{"formula": "α-magnesium pyrophosphate", "xc": "r²SCAN", "b-axis hole effective mass [m_0]": 2.3, "hole band mass in a direction inclined at 14° to [001] [m_0]": 3.0, "hole mass 14° off the bc-plane normal [m_0]": 17}
{"formula": "K4La3ScS8 (potassium lanthanum scandium sulfide)", "sg": "R-3m", "xc": "r²SCAN+rVV10", "V/N [Å3/atom]": 27.2}
{"formula": "CaZn2Sn2", "sg": "P4/nmm", "xc": "r²SCAN", "interband ε2 averaged over 800–2500 nm": 14}
{"formula": "CsCl-type thallium iodide", "sg": "Pm-3m", "xc": "HSE06", "computed minimum direct band gap [eV]": 2.57, "computed band gap in the presence of spin-orbit coupling [eV]": 1.27, "computed minimum vertical band gap in the presence of SOC [eV]": 2.20, "expt.": "TlI (Cmcm): band gap 2.79 eV, band gap 2.8 eV"}
{"formula": "Y8CP3Te4", "sg": "R-3m", "xc": "r²SCAN+rVV10", "average atomic basin volume of yttrium from Bader analysis [Å3]": 15.8, "average atomic basin volume of carbon from Bader analysis [Å3]": 23.8, "average atomic basin volume of phosphorus from Bader analysis [Å3]": 31.0, "average atomic basin volume of tellurium from Bader analysis [Å3]": 38.6}
{"formula": "KNaPo5", "sg": "Cm", "xc": "r²SCAN+rVV10", "average atomic basin volume of potassium from Bader analysis [Å3]": 22.6, "average atomic basin volume of sodium from Bader analysis [Å3]": 12.4, "average atomic basin volume of polonium from Bader analysis [Å3]": 46.5}
{"formula": "In-Ga-Sn compound In2Ga6Sn", "sg": "P-3m1", "xc": "r²SCAN", "DOS at the Fermi level [per eV per atom]": 0.35}
{"formula": "Y-Au-In-Al compound Y2Au3InAl4", "sg": "P-4m2", "xc": "r²SCAN", "absorptive part of the interband relative permittivity at 0.5 eV": 62, "absorptive part of the interband relative permittivity at 0.75 eV": 37, "absorptive part of the interband relative permittivity at 1 eV": 23, "absorptive part of the interband relative permittivity at 1.25 eV": 16, "absorptive part of the interband relative permittivity at 1.5 eV": 13, "absorptive part of the interband relative permittivity at 2 eV": 15}
{"formula": "Mg-Zr-Bi compound MgZrBi", "sg": "P4/nmm", "xc": "r²SCAN", "abs(CQ) for Zr [MHz]": 12.2, "highest zero-field quadrupole resonance frequency of the Zr nuclei [MHz]": 3.67, "Vzz at the Bi nucleus [×10²¹ V/m²]": -16.5, "asymmetry parameter η of the Bi EFG tensor": 0.00, "abs(CQ) for Bi [MHz]": 169, "highest zero-field quadrupole resonance frequency of the Bi nuclei [MHz]": 28.1}
{"formula": "SrNiZn2", "sg": "R-3m", "xc": "r²SCAN", "elastic tensor component C11 [GPa]": 129, "elastic tensor component C12 [GPa]": 55.9, "elastic tensor component C13 [GPa]": 20.6, "elastic tensor component C33 [GPa]": 95.6, "elastic tensor component C44 [GPa]": 13.3, "elastic tensor component C14 [GPa]": 8.8}
{"formula": "Rb2BrClF8", "sg": "Immm", "xc": "HSE06", "computed minimum direct band gap [eV]": 5.08, "computed band gap in the presence of spin-orbit coupling [eV]": 5.08}
{"formula": "Zn2InSb2 (zinc indium antimonide)", "sg": "I4/mmm", "xc": "r²SCAN+rVV10", "volume-specific absorption cross-section σ_abs/V of a small sphere in H₂O (400–700 nm) [μm²/μm³]": 9.2, "volume-specific absorption cross-section σ_abs/V of a small sphere in H₂O (700–1350 nm) [μm²/μm³]": 7.4}